Computed values

We ran HSE06 on r2SCAN geometries on an O atom (bonded to 2 Ga and 2 Zn at 1.92 to 2.21 Å) in amorphous Ga-Zn mixed oxide with a molar Ga-to-Zn ratio of 1:1 (pristine structure from quench run 1) (remark: such values missed their lab check; a learned potential made the glass) and found that its quadrupole coupling C_Q of ¹⁷O is -2.81 MHz. We ran rev-vdW-DF2//r2SCAN+rVV10 on the etch step (*O)SiF3 + HF(g) → *OH + SiF4(g) (HF breaking the last Si-O back bond, with a neighbouring group of the surface as the proton's relay; once the site has reacted with 2 HF) on amorphous SiO2 with 4.1 OH per nm² (at a site where one Si atom starts bonded to F at 1.56, F at 1.57, F at 1.57, O at 1.60 Å, 1.45 nm² cell) (remark: not checked against measurements; one patch of a glass that a learned potential made; one site of one small amorphous model; the surface is metastable, as it has a lower form) and found that its adsorption energy before reaction (negative if bound) is -0.58 eV, its reaction energy (from the separated reactants to the separated products) is -0.26 eV, its reaction energy (from the separated reactants to the adsorbed products, before desorption) is -0.47 eV and its desorption energy of the gaseous product is 0.21 eV. When the gas-phase reaction CCl⁻ → C⁻ + Cl is calculated with ωB97M-V//ωB97X-D3(BJ) (remark: not checked against measurements), the dissociation energy at 0 K is 4.02 eV. We ran LAK on r2SCAN geometries on an O atom (bonded to 4 In at 2.11 to 2.32 Å) in amorphous In-Ga-Zn oxide (In:Ga:Zn = 10:1:1) (defect-free, quenched sample 1) (remark: such values missed their lab check; a learned potential made the glass) and found that its quadrupole coupling C_Q of ¹⁷O is 1.67 MHz. When an O atom (bonded to 1 In, 1 Ga and 1 Zn; 2.62 Å from the defect) at an O vacancy holding one H (charge -1; as H on metal; the missing O was bonded to 1 In, 2 Ga and 1 Zn; nearest metals Ga at 1.3 Å, In at 1.7 Å, Zn at 2.7 Å, Ga at 3.1 Å and Zn at 3.3 Å) in In-Ga-Zn oxide (amorphous, 2:1:3 metal atomic ratio) is calculated with HSE06 on r2SCAN geometries (remark: such values missed their lab check; a learned potential made the glass; metals trap two of the electrons, and in HSE06 such forms are almost never as stable as charge +1), the quadrupole coupling C_Q of ¹⁷O is 4.78 MHz. We ran optB86b-vdW on r2SCAN geometries on Ga migration by the vacancy mechanism in Al3Sc (Pm-3m) (on Al's site, paired with a vacancy of Al) (remark: the same calculation in r2SCAN missed its lab check) and found that its activation energy of diffusion at a fixed vacancy concentration is 0.92 eV. When the isolated neutral H–Hf diatomic system (lowest-energy electronic solution found, interaction potential in units of the bare nucleus–nucleus Coulomb energy) is calculated with scalar-relativistic r2SCAN (remark: not checked against measurements; lacks spin-orbit coupling, which matters here), the screening function (0.45 Å apart) is 0.0744, the screening function (0.5 Å apart) is 0.0609, the screening function (0.6 Å apart) is 0.0412, the screening function (0.7 Å apart) is 0.0281, the screening function (0.8 Å apart) is 0.0193 and the screening function (0.9 Å apart) is 0.0130. We ran r2SCAN + Kubo-Greenwood on PBEsol geometries on randomly distributed Ta vacancies in TaN (tantalum nitride) (P-6m2) (5.9 defects per 100 lattice sites, i.e. 12% of the Ta sublattice, static lattice, directionally averaged) (remark: not checked against measurements; unreliable and perhaps mostly an artifact, as the method gives even the perfect crystal a sizable resistivity; the host has few or slow carriers, so it may be off severalfold) and found that its residual resistivity is 615 μΩ cm and its residual resistivity per defect concentration is 100 μΩ cm per % of sites. When the oxidation of the Ge–H bond in the germanium cluster model GeH(GeH3)F-H by HO2⁻ in water (multistep oxidation in 1 M etchant with 3 extra explicit solvent waters) is calculated with ωB97M-V/SMD//B3LYP-D4 (remark: this method missed its lab check; probably too high, as this functional overestimates saddles with a long O-O bond; ωB97M-V's barriers for Ge and SiGe are far above those from measured etch rates), the gas-phase electronic part of the Gibbs energy barrier at 25 °C is 125.9 kJ/mol, the continuum solvation part of the Gibbs energy barrier at 25 °C is 1.5 kJ/mol, the zero-point part of the Gibbs energy barrier at 25 °C is -7.8 kJ/mol, the thermal enthalpy part of the Gibbs energy barrier at 25 °C is -1.9 kJ/mol and the entropic (-TΔS) part of the Gibbs energy barrier at 25 °C is 3.9 kJ/mol. We ran r2SCAN+rVV10//rev-vdW-DF2 on solid Al2(C12H18N2O2)(Me)4 (C12H18N2O2 has SMILES CC([O-])=CC(C)=NCCN=C(C)C=C(C)[O-]) (molecular solid, space group: P-1, formula units per primitive cell: 1) (remark: the same calculation in rev-vdW-DF2 missed its lab check on differences between like compounds) and found that its static sublimation energy (no vibrations) is 169.0 kJ/mol and its sublimation enthalpy at 298 K is 163.9 kJ/mol. We ran optB88-vdW//r2SCAN+rVV10 on the reaction O-[C3H9Si]* + Hf(NMe2)4 → O-Hf(NMe2)3* + [C3H9Si]NMe2 (Hf(NMe2)4 = tetrakis(dimethylamido)hafnium) at a full inhibitor layer of (dimethylamino)trimethylsilane (bound by SiMe3(NMe2) + H* → SiC3H9* + C2H7N; 3.4 per nm²) on a-InGaZnO4 (6.9 OH/nm²) (1.16 nm² supercell) (remark: not checked against measurements; from a constrained structure, not a true saddle; one patch of a glass that a learned potential made; the slab has a lower form) and found that its transition-state energy (relative to the separated reactants) is 1.87 eV and its activation barrier (from the adsorbed state) is 2.74 eV. When gaseous Ta(NtBu)(NH2)3 (name: triamido(tert-butylimido)tantalum) is calculated with binary-encounter-Bethe (BEB) theory on Hartree-Fock orbitals with an ωB97M-V threshold (remark: not checked against measurements; Hartree-Fock's electronic state may differ from DFT's), the total electron-impact ionization cross section at 70 eV is 25.3 Å², the total electron-impact ionization cross section at 100 eV is 24.7 Å², the total electron-impact ionization cross section at 200 eV is 19.8 Å², the total electron-impact ionization cross section at 500 eV is 11.7 Å² and the total electron-impact ionization cross section at 1000 eV is 7.08 Å². We ran DFT-PBEsol on perovskite CaTiO3 with 2 La for Ca and 2 Sc for Ti in 8 formula units (one quasi-random cell, stress-free, space group P1, pseudocubic axes a ≤ b ≤ c, single domain at 0 K and fixed strain) (remark: the same calculation in r2SCAN+rVV10 missed its lab check; the perovskite cell's tilts and polarity may come from its cation order; functionals disagree on how polar it is; the cell is polar, so this may be a frozen ferroelectric's response; r2SCAN+rVV10 overestimates undoped CaTiO3's permittivity) and found that its mean static permittivity is 124, its static permittivity along a is 231, its static permittivity along b is 84.2 and its static permittivity along c is 58.3. We ran one-shot HSE06 on r2SCAN+rVV10 orbitals and geometries on an unsupported 12-cation-layer (101) slab cleaved from ferroelectric o-Hf0.5Zr0.5O2 (Pca21) (polarization along c, alternating Hf and Zr planes, 1×2 supercell, 1 O²⁻ moved from the negative to the positive surface per 74 Å² cell) (remark: this method missed its lab check; the k-mesh can miss a band edge) and found that its ionisation energy (from the bulk band edge, polarization's positive face) is 7.94 eV and its ionisation energy (from the bulk band edge, polarization's negative face) is 6.99 eV. When a surface Al atom (bonded to H and 3 O; 0.5 Å above the adsorbate-free surface's top heavy atom) beside reacted SiH3(NiPr2) (split into C6H16NSi (on Al and O) and H (on Al)) on clean (0001) face of Al2O3 in the alpha phase (0.73 nm⁻² coverage) is calculated with r2SCAN+rVV10 (remark: other products may be lower), the bond length Al-H is 1.60 Å, the shortest bond length Al-O is 1.73 Å and the longest bond length Al-O is 1.78 Å. When N(CH3)2* → CH3NCH2* + H* on the Si-terminated Mo3Si(110) surface is calculated with rev-vdW-DF2, the C-H distance in the transition state (breaking bond) is 1.56 Å, the magnitude of the transition state's imaginary frequency (rigid slab) is 1011 cm-1, the net Bader charge on the adsorbate in the transition state is -0.97 e and the zero-point correction to the forward barrier is -0.16 eV.